First-principles data

TaNbW2S8 (space group Cmm2, No. 35) by PET-MAD-S 1.6 (machine-learned potential) => highest zone-centre vibration of the computed cell 502.2 cm⁻¹
NbS2, 2D sheet by PBE => highest zone-centre vibration of the computed cell 378.0 cm⁻¹
NaLi3C2O6 (space group C2/m, No. 12) by PBE => highest zone-centre vibration of the computed cell 1455 cm⁻¹
NaAg3Sb4Se7S (space group R3m) by PET-OMat-S (machine-learned potential) => highest zone-centre vibration of the computed cell 175.6 cm⁻¹, energy of mixing from Ag4Sb4Se7S and Na4Sb4Se7S in the R3m structure 9.382 meV/atom
NaLaHf2O6 (space group Imm2, No. 44) by MACE-MPA-0 (machine-learned potential) => highest zone-centre vibration of the computed cell 764.0 cm⁻¹
SrCd2P2 (space group C2/m) by PET-MAD-S 1.6 (machine-learned potential) => highest zone-centre vibration of the computed cell 279.4 cm⁻¹
HfGeO4 (space group Cmmm) by PBE => highest zone-centre vibration of the computed cell 769.4 cm⁻¹
MgZnI4 (space group P2/m, No. 10) by rev-vdW-DF2 => highest zone-centre vibration of the computed cell 241.4 cm⁻¹, energy of mixing from MgI2 and ZnI2 in the P-3m1 structure 4.670 meV/atom
AlInB6N4P4 (space group Pm, No. 6) by PET-MAD-S 1.6+D3(BJ) (machine-learned potential) => highest zone-centre vibration of the computed cell 1245 cm⁻¹
Sr3Zr2RuO9 (space group P-3m1, No. 164) by MACE-MPA-0 (machine-learned potential) => highest zone-centre vibration of the computed cell 789.3 cm⁻¹
Zn2CdS3 (space group Cmc21, No. 36) by PBE => highest zone-centre vibration of the computed cell 311.9 cm⁻¹, energy of mixing from CdS and ZnS in the P63mc structure 4.108 meV/atom
Al2PAs (space group P3m1, No. 156) by SevenNet-0 (machine-learned potential) => highest zone-centre vibration of the computed cell 379.4 cm⁻¹
Li2TaNbO6 (space group C2, No. 5) by MACE-MPA-0 (machine-learned potential) => highest zone-centre vibration of the computed cell 724.6 cm⁻¹
LiSbTi2O6 (space group R3, No. 146) by PBE => highest zone-centre vibration of the computed cell 781.8 cm⁻¹
TeSe (space group P2) by PET-OMat-S+D3(BJ) (machine-learned potential) => highest zone-centre vibration of the computed cell 182.6 cm⁻¹, energy of mixing from Te and Se in the P3121 structure 3.486 meV/atom
BaSrZr2O6 (space group Imm2, No. 44) by SevenNet-l3i5 (machine-learned potential) => highest zone-centre vibration of the computed cell 771.9 cm⁻¹